First-principles data

[r2SCAN meta-GGA] a-In–Ga–Zn–O with cation ratio In:Ga:Zn = 10:1:1, O atom (bonded to 3 In and 1 Ga; 2.65 Å from the defect) at interstitial H (charge -1; as H on metal; nearest metals Zn at 1.9 Å, Ga at 2.0 Å, In at 2.1 Å, In at 3.1 Å and In at 3.1 Å) (remark: not checked against measurements; a learned potential made the glass; usually not the lowest form at this charge; without the cell's charged background, about 0.2 eV higher per unit of positive charge; with the core hole its sign may differ): initial-state O 1s binding-energy shift (relative to its element's mean in the defect-free film) = 0.32 eV, initial-state O 1s binding-energy shift (relative to the same atom without the defect) = -0.16 eV
[r²SCAN + T-matrix and Boltzmann transport] GaAs, point defect Cr_i, defect charge +1, spin moment 5 μB, concentration 1·10²⁰ cm⁻³, neglecting scattering by free electrons and holes (remark: this method missed its lab check on dopants that give free carriers; the defect's scattering is probably a little low; leaves out scattering by the defect's spin or reorientation): lattice thermal conductivity at 200 K = 34.8 W/(m K), lattice thermal conductivity at 400 K = 19.7 W/(m K), lattice thermal conductivity at 600 K = 13.8 W/(m K)